DFT results

DFT-r2SCAN predicts that Na3SrNb4O12 (space group Im-3, cubic) has a volume of 12.1 Å³/atom. r2SCAN+rVV10 gives KTi3Sb4Te (space group P6/mmm, hexagonal) a volume of 27.6 Å³/atom. DFT-PBEsol gives Sr3Ga3Ge2NbO14 (space group P321) a volume of 13.4 Å³/atom. DFT-r2SCAN gives Ta4W3C6 (space group R3, rhombohedral) a volume of 11.3 Å³/atom. DFT-r2SCAN predicts that PdPt2Ag12Au21 (space group P-1, triclinic) has a volume of 17.2 Å³/atom. DFT-r2SCAN predicts that TiWCo2Ge2 (space group I-42d) has a volume of 14.5 Å³/atom. r2SCAN+rVV10 predicts that Sr2SF2 (space group P-3m1, trigonal) has a volume of 20.4 Å³/atom. r2SCAN+rVV10 predicts that VMnP (space group P-62m, hexagonal) has a volume of 11.9 Å³/atom.